hydroxylated monoclinic ZrO2(-111) surface (4.5 bridging OH/nm²), surface Zr atom (bonded to 7 O and H; 1.2 Å below the adsorbate-free surface's top heavy atom) beside intact adsorbed SiH2(NEt2)2, adsorbate coverage of 0.75 per nm² by HSE06 ΔSCF on r2SCAN+rVV10 geometries (remark: its lab check passed, but had no case like this; a bond of the surface opens; less sure for a transition metal in a compound) -> Zr 3d5/2 core-level shift with respect to the substrate line 0.25 eV